Computed values

* Zr2ZnAl (space group P4/mmm): SOGGA density of states within about 0.2 eV of the Fermi energy 0.811 states/eV per atom, average Fermi velocity 3.386 10⁵ m/s, G_VRH 48.42 GPa, Young's modulus (Voigt–Reuss–Hill average) 127.1 GPa, elastic modulus C11 143.3 GPa, elastic modulus C12 99.70 GPa
* HfTaSi (space group P-62m): WC density of states within about 0.2 eV of the Fermi energy 0.900 states/eV per atom